compound & symmetry & method & theoretical energy band gap [eV] \\
\hline
tetragonal Fe4Ni2GeSi & #115 & r2SCAN & 0.00 \\
monoclinic K2NiZr2F12·6H2O & #14 & HSE06 & 6.53 \\
monoclinic Rb2CdUTe4 & #10 & HSE06 & 1.38 \\
hexagonal CrVS4 & #187 & HSE06 & 0.51 \\